At the HSE06-D3(BJ)//r2SCAN+rVV10 with a ωB97M-V cluster correction level, the etch step (*O)SiF3 + H2O(g) → *OH + SiF3(OH)(g) (H2O breaking the last Si-O back bond; once the site has reacted with 2 HF) on a-SiO2 (4.1 F/nm²) (initial d(Si-F) = 1.56, 1.57, 1.57 Å and d(Si-O) = 1.60 Å at the reacting Si, 1.60 Å bond broken, cell area 1.45 nm²) (remark: r2SCAN+rVV10 missed its lab check on barriers; one patch of a glass that a learned potential made; one site of one small amorphous model; the surface is metastable, as it has a lower form) shows a reaction barrier measured from the adsorbed initial state of 1.28 eV, a barrier height relative to the separated reactants of 0.73 eV and a ΔE‡_rev (adsorbed products → TS) of 1.00 eV.

At the r2SCAN+rVV10 level, the reaction GaCH3(g) + H* → GaH(CH3)* (insertion in a surface bond) at a surface Si atom on H-covered Si(111) (1.15 nm² supercell) (remark: not checked against measurements) shows an activation energy with respect to the adsorbed reactant of 0.46 eV, a transition state energy with respect to the isolated reactants of 0.12 eV, a reverse activation energy of 1.44 eV and an effective energy barrier (largest climb from any state to any later state on the path) of 0.46 eV.

At the r2SCAN+rVV10 level, the reaction Me* + H* → CH4 (ligand's removal by adsorbed hydrogen; following CH4 → Me* + H*) on bare Al(111) facet (1.10 nm² supercell) (remark: not checked against measurements) shows a reaction barrier of 0.97 eV and a ΔE‡_rev (adsorbed products) of 1.81 eV.

At the r2SCAN+rVV10 level, the reaction In(CH3)2* + H* → InCH3* + CH4(g) (elimination from an adsorbed fragment; the group's CH3 leaves with the other site's H) at two bonded surface atoms (Ga-H and N-In(CH3)2) on otherwise adsorbate-free GaN(10-10) surface (1.32 nm² supercell) (remark: not checked against measurements; the surface rearranged as it relaxed) shows a reaction barrier of 2.42 eV and a ΔE‡_rev (adsorbed products) of 2.15 eV.

According to r2SCAN+rVV10, the reaction S-H* + WF6 → S-WF5* + HF (first ligand exchange) on Ge(100)-(2×1), SH + H on every dimer, non-alternating (all SH on the same side of the dimer row) (1.28 nm² supercell) (remark: this method missed its lab check on barriers) has an activation energy with respect to the adsorbed reactant of 0.90 eV, a transition state energy with respect to the isolated reactants of 0.55 eV, a ΔE‡_rev (adsorbed products) of 0.49 eV and an Ea,overall incl. desorption (largest energy increase from any state to a later one) of 0.90 eV.

At the ωB97M-V//r2SCAN+rVV10 level, the etch step *Ti + *OH + HCl(g) → *Ti-Cl + H2O(g) (HCl turning OH into H2O) on anatase TiO2(001) with 4.7 terminal OH groups per nm², hydroxylated (1.28 nm² supercell) (remark: not checked against measurements) shows a reaction barrier with respect to the adsorbed reactant of 0.46 eV, a TS energy relative to separated reactants of 0.08 eV and a barrier for the reverse step, starting from the adsorbed products of 0.56 eV.

At the r2SCAN+rVV10 level, the etch step HBr(g) → Br (on 1 Al) + H (on 1 O) (HBr splitting its H-Br bond, starting over Al and O) on hydroxylated α-Al2O3(1-102), with 4.1 terminal OH and 4.1 bridging OH per nm² (1.22 nm² cell) (remark: not checked against measurements; no saddle was found) shows an activation barrier with respect to the path's initial configuration of 0.00 eV.

According to rev-vdW-DF2//r2SCAN+rVV10, the reaction H2O → OH* + H* (dissociative adsorption) on bare InP(110) surface (1.47 nm² supercell) (remark: r2SCAN+rVV10 missed its lab check on barriers) has an activation energy with respect to the adsorbed reactant of 1.27 eV, a transition state energy with respect to the isolated reactants of 0.44 eV and a barrier for the back reaction out of an intermediate of 0.14 eV.

At the RPBE//r2SCAN+rVV10 level, the reaction H2O(g) + CH3* → OH* + CH4(g) (exchange with a surface group; the molecule's H atom bonds to the surface group's C atom, and the rest of the molecule stays on the surface) at a surface In atom on H-terminated InN(0001) apart from the reaction site (H adatoms at 0.75 per surface atom, one of them on an adjacent In, 1.30 nm² cell) (remark: not checked against measurements) shows an activation energy with respect to the adsorbed reactant of 0.80 eV, a transition state energy with respect to the isolated reactants of 0.31 eV and a ΔE‡_rev (adsorbed products) of 0.69 eV.

According to HSE06-D3(BJ)//r2SCAN+rVV10 with a ωB97M-V cluster correction, the etch step (*N)SiF3 + HF(g) + HF(g) → *NH + HF(g) + SiF4(g) (HF breaking the last Si-N back bond, with a second HF as the proton's relay; once the site has reacted with 2 HF) on (0001) face of beta-Si3N4 carrying 6.0 OH and 6.0 NH groups per square nanometer (cell area 1.50 nm²) (remark: r2SCAN+rVV10 missed its lab check on barriers; the adsorbed state has already changed a bond; the surface is metastable, as it has a lower form) has a reaction barrier measured from the adsorbed initial state of 1.68 eV.

According to rev-vdW-DF2//r2SCAN+rVV10, the etch step HF(g) → F (on 1 W) + H (on 1 N) (HF splitting its H-F bond, starting over W and N) on bare tetragonal W2N(001), of the β-Mo2N type (1.46 nm² supercell) (remark: not checked against measurements; its electronic state is in doubt; the surface is metastable, as it has a lower form) has a reaction barrier with respect to the adsorbed reactant of 0.22 eV, a TS energy relative to separated reactants of -0.24 eV and a reverse activation energy of 1.31 eV.

At the ωB97M-V//r2SCAN+rVV10 level, the ligand transfer Cl* + Hacac → acac* + HCl, which hands acac to a top La atom (originally bonded to 8 Cl) on LaCl3 (10-10) surface (1.96 nm² supercell) (remark: r2SCAN+rVV10 missed its lab check on barriers; a lower path may exist) shows a reaction barrier with respect to the adsorbed reactant of 0.98 eV, a TS energy relative to separated reactants of -0.50 eV, a barrier for the reverse step, starting from the adsorbed products of 0.06 eV and an Ea,overall (largest rise from any state to a later one, incl. desorption) of 1.19 eV.

According to r2SCAN+rVV10, the ligand transfer F* + AlH(CH3)2 → H* + AlF(CH3)2, which hands H to a top Hf atom (originally bonded to 6 F) on HfF4 (100) surface (1.52 nm² supercell) (remark: this method missed its lab check on barriers; a higher saddle may lie on the way; a lower path may exist) has a reaction barrier with respect to the adsorbed reactant of 0.60 eV, a TS energy relative to separated reactants of -1.33 eV, a barrier for the reverse step, starting from the adsorbed products of 0.32 eV and an Ea,overall (largest rise from any state to a later one, incl. desorption) of 2.38 eV.

According to r2SCAN+rVV10, the reaction W-O + H2 → W-H + H-O of one molecule with one W-O bond in WO3 in the amorphous state (bond with the minimum transition-state energy among those sampled) (remark: barely checked against measurements; a learned potential made the glass; its cells are open ones, with large voids; probably about 0.2 eV too low, to judge by coupled cluster on molecules; the search is unsure in glasses with a metal; reducing the cations instead may be far more favourable; the attacked bond doesn't fully break) has a reaction barrier measured from the molecule's most stable state beside the bond of 1.42 eV.

According to HSE06-D3(BJ)//r2SCAN+rVV10, the reaction Ga(C2H5)2* → GaC2H5* + H* + C2H4(g) (β-hydride elimination; the group's β H atom goes to a surface In atom that is bonded to its site) at two bonded surface atoms (In-H and As-Ga(C2H5)2) on otherwise adsorbate-free InAs(110) surface (1.57 nm² supercell) (remark: not checked against measurements) has a reaction barrier of 1.91 eV and a ΔE‡_rev (adsorbed products) of 0.80 eV.

At the r2SCAN+rVV10 level, the reaction Cl* + H* → HCl(g) (recombinative desorption) at two bonded surface atoms (Al-Cl and N-H) on otherwise clean AlN(11-20) (1.07 nm² cell) (remark: this method missed its lab check on barriers; a lower path may exist; no saddle was found) shows an energy barrier of 2.67 eV.

At the HSE06-D3(BJ)//r2SCAN+rVV10 with a CCSD(T) cluster correction level, the etch step (*Si)3CH + NF2(g) → (*Si)3C• + NHF2(g) (NF2• taking H) on 4H-SiC(000-1):H (1 H per top C) (cell area 0.98 nm²) (remark: this method missed its lab check on barriers; its electronic state is in doubt; on the hexagonally stacked one of this polytype's two terraces; semilocal DFT tends to lower or remove radicals' barriers) shows a reaction barrier measured from the adsorbed initial state of 1.01 eV and an effective activation energy Ea,eff (largest rise from any state to any subsequent state, desorption included) of 1.22 eV.

According to rev-vdW-DF2 on r2SCAN+rVV10 geometries, the reaction Mg-O + NH3 → Mg-NH2 + H-O of one molecule with one Mg-O bond in amorphous MgSiO3 (at one 2.09 Å bond picked as typical, with the attacked Mg bonded to 5 O, and the leaving O to 1 Si and 3 Mg at angles of 91°, 95° and 104° to the bond) (remark: barely checked against measurements; a learned potential made the glass; other bonds change too; probably about 0.2 eV too low, to judge by coupled cluster on molecules; the search is unsure in glasses with a metal; includes the molecule's move from another atom, where it may react more easily; a higher saddle may lie on the way) has a reaction barrier measured from the molecule's most stable state beside the bond of 0.59 eV.

According to rev-vdW-DF2//r2SCAN+rVV10, the etch step CH3F(g) → CH3 (on 3 W) + F (on 1 W) (CH3F breaking its C-F bond) on (110)-oriented tungsten with a clean surface (1.13 nm² supercell) (remark: not checked against measurements; its electronic state is in doubt) has a reaction barrier with respect to the adsorbed reactant of 0.74 eV, a TS energy relative to separated reactants of 0.41 eV, a reverse activation energy of 2.97 eV and an overall activation barrier (maximum energy increase from any state to a subsequent one) of 0.74 eV.

At the RPBE//r2SCAN+rVV10 level, the etch step (*Ge)2(*GeCl)SiCl + Cl(g) → (*Ge)2SiCl2 + *GeCl• (Cl• breaking the Si-Ge dimer bond, from the Si side) on 2×1-reconstructed Si0.5Ge0.5(100) surface, one Cl per dimer atom (four-coordinate silicon site, initial bond distances 2.04 Å to chlorine and 2.38, 2.39 and 2.46 Å to germanium, 1.22 nm² cell) (remark: r2SCAN+rVV10 missed its lab check on barriers; its electronic state is in doubt; one random arrangement of the alloy; semilocal DFT tends to lower or remove radicals' barriers) shows a reaction barrier with respect to the path's starting point of 0.10 eV and a reverse activation energy of 0.12 eV.

According to rev-vdW-DF2//r2SCAN+rVV10, the ligand transfer F* + SiCl2(CH3)2 → Cl* + SiFCl(CH3)2, which hands Cl to a top Zr atom (originally bonded to 6 F) on amorphous ZrF4 (1.39 nm² cell) (remark: r2SCAN+rVV10 missed its lab check on barriers; one site of one small amorphous model) has a reaction barrier with respect to the adsorbed reactant of 0.65 eV, a TS energy relative to separated reactants of 0.23 eV, a barrier for the reverse step, starting from the adsorbed products of 0.86 eV and an Ea,overall (largest rise from any state to a later one, incl. desorption) of 0.65 eV.

According to rev-vdW-DF2//r2SCAN+rVV10, the ligand transfer O* + COF2 → O-COF* + F*, which hands F to a top Y atom (originally bonded to 5 O) on clean Y2O3(111) surface of the bixbyite phase (1.94 nm² supercell) (remark: not checked against measurements; a higher saddle may lie on the way; the saddle covers only a later part of the step) has a reaction barrier with respect to the adsorbed reactant of 0.71 eV and a TS energy relative to separated reactants of -1.27 eV.

According to rev-vdW-DF2//r2SCAN+rVV10, the reaction Si(OEt)4 → Si(OEt)3* + OEt* (dissociative adsorption) on bare TiN(100) surface (1.16 nm² supercell) (remark: r2SCAN+rVV10 missed its lab check on barriers; a higher saddle may lie on the way; crowded by its periodic images) has an activation energy with respect to the adsorbed reactant of 1.23 eV, a transition state energy with respect to the isolated reactants of -1.05 eV, a reverse activation energy of 0.61 eV and an effective energy barrier (largest climb from any state to any later state on the path) of 1.23 eV.

At the RPBE//r2SCAN+rVV10 level, the reaction H2 → H* + H* (dissociative adsorption) on bare wurtzite ZnO(10-10) (cell area 1.34 nm²) (remark: r2SCAN+rVV10 missed its lab check on barriers) shows a ΔE‡ relative to the adsorbed reactants of 0.19 eV, an ETS relative to the separated reactants of 0.22 eV and an overall Ea (max. rise from any state to a later state) of 0.22 eV.